DFT results

compound; space group; case; theory; remark; result
short-circuited metal-insulator-metal stack (metal: Pt(111), insulator: wurtzite AlN(0001)); -; 8 cation planes thick, fcc Pt strained to fit the film, abrupt single-domain model, with 1 N removed and 1 O added for each outermost cation at its top interface, polarized away from the top interface; r2SCAN+rVV10; "not checked against measurements; an electrode reconstructed; an electrode reconstructed in the reference capacitor"; shift of the top interface's electron barrier from the stoichiometric interface's -0.70 eV
tantalum monoarsenide; I41md, No. 109; free-standing wire, 1.24 nm across and running along [100],, 24 atoms/cell, cell formula Ta12As12, 300 K, I ∥ wire axis; RPBE on rescaled r2SCAN geometries; "not checked against measurements; partly reconstructed from the ideal cut"; "ballistic conductance (Fermi level shifted by -0.1 eV) 2.42 G₀; ballistic conductance (Fermi level shifted by +0.1 eV) 2.95 G₀; ballistic conductance (Fermi level shifted by +0.2 eV) 4.01 G₀"
tetragonal (P42/nmc) Hf0.5Zr0.5O2 with Sn on 6.25% of the cation sites; -; clamped to the polar phase's (111) plane at -2% biaxial strain, in its own lowest orientation, one quasi-random Hf15Zr15Sn2O64 cell; DFT-r2SCAN; "the same calculation in r2SCAN+rVV10 missed its lab check; the tetragonal cell is distorted, and is tetragonal only on average"; "mean static permittivity (at fixed strain) 42.6; static permittivity normal to the film (at fixed strain, with its fourfold axis at about 55° to the film's normal) 52.2; lowest principal static permittivity (at fixed strain) 16.5; middle principal static permittivity (at fixed strain) 39.4; highest principal static permittivity (at fixed strain) 71.9"
a-In–Ga–Zn–O with cation ratio In:Ga:Zn = 2:3:1; -; "O atom (of a hydroxyl; neighbours Ga at 1.87 Å (which has 4 O), In at 2.19 Å (6 O); H at 0.989 Å; 0.99 Å from the defect) at interstitial H (charge -1; as a hydroxyl; nearest metals Ga at 2.5 Å, In at 2.7 Å, In at 2.8 Å, In at 3.0 Å and Ga at 3.0 Å)"; DFT-r2SCAN; "not checked against measurements; a learned potential made the glass; it may ionize in a larger cell; metals trap two of the electrons, and in HSE06 such forms are almost never as stable as charge +1; without the cell's charged background, about 0.2 eV higher per unit of positive charge; with the core hole its sign may differ"; "initial-state O 1s binding-energy shift (relative to its element's mean in the defect-free film) 0.04 eV; initial-state O 1s binding-energy shift (relative to the same atom without the defect) 0.65 eV"
SnF4(001) slab; -; reaction Sn(CF3COO)4* → Sn vacancy + Sn(CF3COO)4(g) at a top Sn atom (originally bonded to 6 F), lateral cell area of 1.65 nm²; r2SCAN+rVV10; "not checked against measurements; a state may be metastable"; desorption energy of the etch product 3.37 eV
a-In–Ga–Zn–O with cation ratio In:Ga:Zn = 1:4:1; -; "O atom (bonded to 1 In and 2 Ga; 2.26 Å from the defect) at an O vacancy with one H 3.1 Å away (charge -1; as H on metal; the missing O was bonded to 3 Ga; the metals nearest to the vacant site are Ga at 1.6 Å, Ga at 2.3 Å, Ga at 2.6 Å, Ga at 3.0 Å and Zn at 3.2 Å)"; LAK on r2SCAN geometries; "such values missed their lab check; a learned potential made the glass; it may ionize in a larger cell; metals trap two of the electrons, and in HSE06 such forms are almost never as stable as charge +1; includes a lasting rearrangement of the glass"; quadrupole coupling C_Q of ¹⁷O 4.71 MHz
uncovered (110) surface of SnO2 with the rutile structure; -; ordered monolayer of the amine C8H19N (R-NH2 → RNH2*, R = octyl), molecular coverage 3.11 nm⁻², 2 per periodic cell; rev-vdW-DF2; "this kind of calculation missed its lab check; sensitive to the slab's thickness"; monolayer thickness (from the uncoated surface's top atom to the molecules', not counting H) 6.2 Å
Y/Cl co-substituted rutile TiO2 (1 Ti-site Y and 1 O-site Cl per 16 f.u.); -; lowest-energy configuration in the search, zero-stress geometry, symmetry Cm, a ≤ b along the parent rutile axes; r2SCAN+rVV10; "not checked against measurements; the rutile cell can't hold a distortion that may lower it; the cell is polar, so this may be a frozen ferroelectric's response; undoped rutile TiO2 comes out much too soft; includes local shifts around the defects"; ionic polarization from formal charges 22.2 μC/cm²
gas-phase ion-pair formation e⁻ + AsH2(SMe) → AsH2⁻ + SMe⁺ (rearranged) + e⁻; -; -; r2SCAN-D4//ωB97X-D3(BJ); not checked against measurements; thermochemical threshold energy at 0 K 9.19 eV
pristine molybdenum (110) substrate; -; "surface Mo atom (bonded to 10 Mo, and to C of the adsorbate; level with the adsorbate-free surface's top heavy atom; one of 3 alike) beside reacted ZnMe2 (split into CH3Zn (on Mo) and CH3 (on Mo)), surface coverage 0.89 nm⁻²"; PBEsol ΔSCF on r2SCAN+rVV10 geometries; "its lab check passed, but had no case like this; other products may be lower"; "core-level Mo 3d5/2 binding energy (from the Fermi level, calibrated to one measured line) 227.75 eV; core-level Mo 3d5/2 binding-energy shift (relative to the substrate's own line) -0.15 eV"
Ta2AlC; P63/mmc, No. 194; Ta-site Pt (Pt_Ta); optB86b-vdW on r2SCAN geometries; not checked against measurements; solution energy (against bulk Pt and bulk Ta) 1.81 eV
h-boron nitride; -; Mg-C pair (Mg_B–C_B), at the measured lattice, charge -1, spin 1/2, about C1 symmetry, nucleus: Mg with 4 N at 1.88 to 2.23 Å, part of the defect, 2.75 Å from the atom with the most spin; r2SCAN on HSE06 geometries; this charge is never the stable one; "quadrupole coupling eQVzz/h of ²⁵Mg 9.32 MHz; net spin on the atom (in its Voronoi cell) 0.022 electrons"